{"compound": "gas-phase ligand exchange between SiCl(CH3)3 and AlH3 to form SiH(CH3)3 and AlH2Cl", "method": "transition-state theory with Eckart tunneling on CCSD(T)//ωB97X-D3(BJ)", "remark": "not checked against measurements", "log₁₀ of the rate coefficient in cm³ molecule⁻¹ s⁻¹ at 100 °C in the high-pressure limit": -16.0, "log₁₀ of the rate coefficient in cm³ molecule⁻¹ s⁻¹ at 200 °C in the high-pressure limit": -15.5, "log₁₀ of the rate coefficient in cm³ molecule⁻¹ s⁻¹ at 300 °C in the high-pressure limit": -15.2, "log₁₀ of the rate coefficient in cm³ molecule⁻¹ s⁻¹ at 400 °C in the high-pressure limit": -14.9}
{"compound": "the gas-phase reaction Sb(NEt2)3 → Sb(NHEt)(NEt2)2 + C2H4", "method": "transition-state theory on ωB97M(2)//PBE0-D3(BJ)", "remark": "not checked against measurements", "base-10 logarithm of the high-pressure limiting rate constant (in s⁻¹) at 200 °C": -16.0, "base-10 logarithm of the high-pressure limiting rate constant (in s⁻¹) at 300 °C": -10.8, "base-10 logarithm of the high-pressure limiting rate constant (in s⁻¹) at 400 °C": -7.2}
{"compound": "gas-phase electron-impact dissociative ionization ZrH2Cl + e⁻ → Cl⁺ + ZrH2 + 2e⁻", "method": "r²SCAN-D4//ωB97X-D3(BJ)", "remark": "not checked against measurements; a structure keeps a stray imaginary mode", "thermochemical reaction threshold ΔE(0 K) [eV]": 18.32}
{"compound": "Si–O bond cleavage in SiF3-OSi(OH)3 (a cluster model of SiO2) by HF2⁻ in aqueous solution", "system": "3 additional explicit H₂O, etchant at 1 mol L⁻¹, associative reaction path", "method": "ωB97M-V/C-PCM//B3LYP-D4", "remark": "this method missed its lab check; the change with temperature is unreliable", "log10 k (Eyring, per bond, k in s⁻¹, 80 °C, 1 M etchant)": 9.2}
{"compound": "Mo", "space_group": "Im-3m", "system": "interstitial P", "method": "LAK + defect scattering theory", "Δρ_0/c in the dilute limit [μΩ cm per at.%]": 12.4}
{"compound": "cubic boron arsenide", "system": "indium incorporated on the boron sublattice, N_defect = 1E+20 cm-3, zero defect charge", "method": "PBEsol (partly with r²SCAN force constants) + T-matrix and Boltzmann transport", "remark": "the same calculation in r2SCAN missed its lab check; from a small supercell, whose images affect the defect strongly", "average mass-only phonon-defect scattering rate at 1.5 THz [ns⁻¹]": 0.62, "average mass-only phonon-defect scattering rate at 2 THz [ns⁻¹]": 2.6, "average mass-only phonon-defect scattering rate at 3 THz [ns⁻¹]": 41, "average mass-only phonon-defect scattering rate at 4 THz [ns⁻¹]": 95, "average mass-only phonon-defect scattering rate at 6 THz [ns⁻¹]": 31, "average mass-only phonon-defect scattering rate at 8 THz [ns⁻¹]": 39}
{"compound": "gas-phase dissociative ionization e⁻ + TiCl3(OSiMe3) → TiCl3⁺ + OSiMe3 + 2 e⁻", "method": "r²SCAN-D4//ωB97X-D3(BJ)", "remark": "not checked against measurements", "thermochemical reaction threshold ΔE(0 K) [eV]": 13.60}
{"compound": "a-InZnO (In:Zn = 1:3)", "system": "Zn atom (bonded to 4 O; 2.66 Å from the defect) at interstitial H (charge +1; as a hydroxyl; nearest metals Zn at 2.3 Å, Zn at 2.3 Å, Zn at 2.5 Å, Zn at 2.5 Å and In at 2.6 Å)", "method": "r2SCAN meta-GGA", "remark": "such values missed their lab check; a learned potential made the glass", "⁶⁷Zn quadrupole coupling constant (C_Q) [MHz]": -5.8, "η_Q": 0.87}
{"compound": "amorphous In-Ga-Zn oxide (In:Ga:Zn = 4:2:3)", "system": "O atom (bonded to 2 In and 1 Zn at 1.91 to 2.12 Å), defect-free, quenched sample 5", "method": "HSE06 on r²SCAN geometries", "remark": "such values missed their lab check; a learned potential made the glass", "nuclear quadrupole coupling constant C_Q of ¹⁷O [MHz]": 5.32}
{"compound": "the aqueous conversion of [Co(C2O4)(OH)(H2O)3]⁻ (octahedral, quartet, ligand bound by 2 carboxyl O) to [Co(C2O4)(OH)(H2O)2]⁻ (trigonal bipyramidal, quartet, ligand bound by 2 carboxyl O)", "system": "balanced by liquid water; ligand, in any protonation state: oxalate", "method": "r²SCAN-D4/SMD//B3LYP-D4 with no outer waters", "remark": "not checked against measurements", "standard ΔG at 25 °C [kJ mol⁻¹]": 6.9}
{"compound": "LaPd2Ga", "space_group": "Pnma, No. 62", "system": "r2SCAN-optimized geometry, lattice parameters a > b > c", "method": "r²SCAN + Boltzmann transport with a constant mean free path", "remark": "this method missed its lab check; a component's sign depends on the scattering that is assumed; the bands' parts of the mean Hall coefficient nearly cancel, so unequal scattering could change even its sign", "weak-field ordinary Hall coefficient at 295 K with the magnetic field along the a axis [×10⁻¹⁰ m³/C]": 5.75, "ordinary Hall coefficient for B ∥ b and ω_cτ ≪ 1 at 295 K (R_H < 0 for electrons) [×10⁻¹⁰ m³/C]": -1.91, "295 K low-field ordinary Hall coefficient (B along c, electrons negative, holes positive) [×10⁻¹⁰ m³/C]": 0.828, "orientation-averaged normal Hall coefficient at 295 K (low field, negative for n-type conduction) [×10⁻¹⁰ m³/C]": 1.56}
{"compound": "OH-terminated amorphous Ta2O5 (4.7 OH nm⁻²)", "system": "reaction [C4H9O3P]H* + Hf(NMe2)4 → [C4H9O3P]Hf(NMe2)3* + HNMe2 (Hf(NMe2)4 = tetrakis(dimethylamido)hafnium) at a full inhibitor layer of butylphosphonic acid (bound by BuPO3H2 + OH* → PC4H10O3* + H2O; 4.7 per nm²), less one molecule per cell,, 1.27 nm² surface unit cell, gas-phase pressure of 10 Pa", "method": "transition-state theory on r²SCAN+rVV10", "remark": "not checked against measurements; one patch of a glass that a learned potential made; the reference layer relaxed to a lower form; the slab has a lower form; with estimated vibrations", "log10 of the net rate per site in s⁻¹ at 150 °C, ignoring competing reactions": 4.1, "log10 of the net rate per site in s⁻¹ at 250 °C, ignoring competing reactions": 3.6, "log10 of the net rate per site in s⁻¹ at 350 °C, ignoring competing reactions": 2.4}